Calculated properties

Zn4P6N12Se in I-43m by DFT (r2SCAN) => polaron mass for holes 8.4 m_0
gamma-In2Se3 in P61 by r²SCAN+rVV10 and r²SCAN => polaron mass for holes 2.1 m_0
LuTaO$_4$ in I4$_1$/a, #88 by DFT (r2SCAN) => polaron mass for holes 9.9 m_0
Ag$_2$In$_2$Te$_3$Se in C2, #5 by r²SCAN+rVV10 and r²SCAN => polaron mass for holes 0.29 m_0
AgCu2AsS4 in I-42m by DFT (r2SCAN) => polaron mass for holes 0.42 m_0
InGaO$_3$ II by DFT (r2SCAN) => polaron mass for holes 6.3 m_0
K$_3$O(NO$_2$) in I4cm, #108 by DFT (r2SCAN) => polaron mass for holes 5.2 m_0
Bi$_2$O$_2$S in P$\bar{3}$m1, #164 by DFT (r2SCAN) => polaron mass for holes 1.8 m_0
In3AsO7 in C2221 by DFT (r2SCAN) => polaron mass for holes 4.5 m_0
Cd$_2$ZnTe$_2$Se in Cmc2$_1$, #36 by r²SCAN+rVV10 and r²SCAN => polaron mass for holes 0.53 m_0
Ag$_4$TiTe$_4$ in I$\bar{4}$2m, #121 by r²SCAN+rVV10 and r²SCAN => polaron mass for holes 0.97 m_0
ZnGa2SeS3 in P1 by DFT (r2SCAN) => polaron mass for holes 0.95 m_0